r2SCAN meta-GGA run on GaIn3N2As2 in Pmm2 finished: volume = 20 Å³ per atom
AM05 run on Mn2FeRh2CoAl2 in P-4m2 (remark: doubtful: it includes the strain energy of another functional's geometry) finished: formation energy per atom = -0.4 eV atom⁻¹
DFT-LDA run on Cd4Al2Sr3 in C2/m, in the unit cell of Sr3Al2Sn4 finished: density of states N(E) averaged over approximately EF ± 0.2 eV = 0.548 states/eV per atom
r2SCAN meta-GGA run on PrPd2In in Fm-3m (remark: doubtful: the run may have ended in a false, metastable or unconverged electronic or spin state) finished: density of states N(E) averaged over approximately EF ± 0.2 eV = 3.055 states/eV per atom, mean Fermi velocity ⟨vF⟩ = 1.155 10⁵ m/s, spin polarization near the Fermi level = 81.16 %, largest local magnetic moment (spin contribution) = 1.899 μ_B
mBJ run on In4SiO8 in C2/m finished: electron effective mass m* = 0.35 m_e
SOGGA run on Sn2Cd2PSb3 in C2, biaxially strained by -1.2% in the (001) plane finished: volume = 31 Å³ per atom
HSE06 hybrid DFT run on V2FeIr9 in P4/mmm (remark: not the ground state) finished: formation energy per atom = -0.5 eV atom⁻¹
HSE06 hybrid DFT run on ZnAuPt2Ba4 in P-6m2 (remark: doubtful: it includes the strain energy of another functional's geometry) finished: formation energy per atom = -0.6 eV atom⁻¹